Calculated properties

With r2SCAN meta-GGA, we obtain for silver sodium nitrite (space group Fdd2) a computed direct gap E_g^dir of 2.49 eV.

With r2SCAN meta-GGA, we obtain for CuNi2Pd3Te4 (space group Cm) (spin-unpolarized) a computed energy band gap of 0.00 eV.